one-shot HSE06 on r2SCAN+rVV10 orbitals and geometries gives a free-standing (211) film of 2 cation layers cut from antipolar orthorhombic (Pbca) ZrO2 (indexed on a 10.1 × 5.3 × 5.1 Å cell, bare) (remark: not checked against measurements) a ΔE_bulk of the parent phase relative to the m-phase (P21/c) of 54.5 meV per cation.